First-principles data

DFT-r2SCAN gives Cl substituting for S (next to 3 Cd and 1 Zn) in MgCd2ZnS4 (space group Pm) (25% Cl) a lattice constant a of 7.240 Å, a lattice constant b of 3.927 Å, a lattice constant c of 6.655 Å, a mean distance from the doped site to its 4 nearest neighbours of 2.691 Å and a change in volume per atom of 1.885 %.